Calculated properties

SevenNet-l3i5+D3(BJ) (machine-learned potential) predicts that an atomically thin sheet of In3GaTe2Se2 has a mixing energy relative to isostructural In3GaSe4 and In3GaTe4 sheets of 4.367 meV atom⁻¹.

vdW-DF-cx predicts that an atomically thin sheet of In3GaTe3Se (remark: doubtful: it includes the strain energy of another functional's geometry) has a mixing energy relative to isostructural In3GaSe4 and In3GaTe4 sheets of 20.58 meV atom⁻¹.

PBEsol predicts that an atomically thin sheet of In3GaTeSe3 has a mixing energy relative to isostructural In3GaSe4 and In3GaTe4 sheets of 8.763 meV atom⁻¹.